Task: estimate the SevenNet-0 (machine-learned potential) result for BiGaO3 (space group Pnma, no. 62).
Answer: isotropic shear modulus μ (Hill approximation) 63.06 GPa, E_VRH 166.8 GPa, ν_VRH 0.323, longitudinal sound velocity v_l (polycrystalline) 5.181 km/s, polycrystalline shear wave velocity 2.649 km/s and θ_D^el 385.1 K

Q: What does EAM (force field) give for Ta5Mo4Co (space group P4/mmm)?
A: The isotropic shear modulus μ (Hill approximation) is 78.42 GPa, the E_VRH is 208.6 GPa, the C11 is 286.3 GPa, the C12 is 166.9 GPa, the C13 is 163.4 GPa and the C33 is 282.8 GPa.

Task: estimate the EAM (force field) result for CoPd3Ni4 (space group I4/mmm).
Answer: isotropic shear modulus μ (Hill approximation) 52.11 GPa, E_VRH 140.5 GPa, C11 192.4 GPa, C12 133.7 GPa, C13 136.7 GPa and C33 190.7 GPa

Task: estimate the SevenNet-0 (machine-learned potential) result for ordered In0.75Ga0.25Sb (space group Pm-3m, no. 221).
Answer: isotropic shear modulus μ (Hill approximation) 17.82 GPa, E_VRH 47.53 GPa, max. Γ phonon freq. (computed cell) 111.3 cm⁻¹, ν_VRH 0.334, longitudinal sound velocity v_l (polycrystalline) 3.267 km/s and polycrystalline shear wave velocity 1.631 km/s

Task: estimate the SevenNet-0 (machine-learned potential) result for Sc2ZrAl5 (space group I4/mmm).
Answer: isotropic shear modulus μ (Hill approximation) 28.80 GPa, E_VRH 78.23 GPa, C11 110.5 GPa, C12 73.08 GPa, C13 85.09 GPa and C33 127.5 GPa

Q: What does PET-OMAD-S (machine-learned potential) give for Ba4BrHN2 (space group R-3m, no. 166)?
A: The isotropic shear modulus μ (Hill approximation) is 18.31 GPa, the E_VRH is 46.55 GPa, the C11 is 62.60 GPa, the C12 is 22.16 GPa, the C13 is 20.94 GPa and the C33 is 52.76 GPa.

Q: What does PET-OMat-S (machine-learned potential) give for ordered Hf2.5Ti0.5MoN4 (space group P2/m, no. 10)?
A: The isotropic shear modulus μ (Hill approximation) is 110.1 GPa, the E_VRH is 290.8 GPa, the max. Γ phonon freq. (computed cell) is 551.5 cm⁻¹, the ν_VRH is 0.320, the longitudinal sound velocity v_l (polycrystalline) is 5.978 km/s and the polycrystalline shear wave velocity is 3.073 km/s.

Q: What does r2SCAN+rVV10 give for ordered PtTeSe1.5S2.5 (space group P1, no. 1)?
A: The isotropic shear modulus μ (Hill approximation) is 17.90 GPa, the E_VRH is 46.11 GPa, the ν_VRH is 0.288 and the ΔH_mix relative to PtTeSe4 (C2/m) and PtTeS4 (C2/m) is 0.036 meV/atom.

Q: What does PET-MAD-S 1.6 (machine-learned potential) give for InGa5Sb3Bi3 (space group Pmm2)?
A: The isotropic shear modulus μ (Hill approximation) is 24.47 GPa, the E_VRH is 61.74 GPa, the max. Γ phonon freq. (computed cell) is 209.5 cm⁻¹, the ν_VRH is 0.261, the longitudinal sound velocity v_l (polycrystalline) is 3.442 km/s and the polycrystalline shear wave velocity is 1.957 km/s.

Q: What does r²SCAN give for NaLiB12C2 (space group Pm)?
A: The isotropic shear modulus μ (Hill approximation) is 190.6 GPa, the E_VRH is 433.2 GPa, the max. Γ phonon freq. (computed cell) is 1488 cm⁻¹, the ΔH_mix relative to LiB6C (Amm2) and NaB6C (Amm2) is 0.227 meV/atom, the ν_VRH is 0.136 and the longitudinal sound velocity v_l (polycrystalline) is 13.54 km/s.

Task: estimate the PET-OMAD-S (machine-learned potential) result for MgPb7S7Se (space group Cm, no. 8).
Answer: isotropic shear modulus μ (Hill approximation) 25.28 GPa, E_VRH 65.13 GPa, max. Γ phonon freq. (computed cell) 244.9 cm⁻¹, ΔH_mix relative to MgPb7Se8 (C2/m) and MgPb7S8 (C2/m) 3.090 meV/atom, ν_VRH 0.288 and longitudinal sound velocity v_l (polycrystalline) 3.398 km/s

Q: What does SevenNet-0 (machine-learned potential) give for Ag2BeI4 (space group I-42m, no. 121)?
A: The isotropic shear modulus μ (Hill approximation) is 4.72 GPa, the E_VRH is 12.32 GPa, the C11 is 13.31 GPa, the C12 is 6.13 GPa, the C13 is 10.76 GPa and the C33 is 20.27 GPa.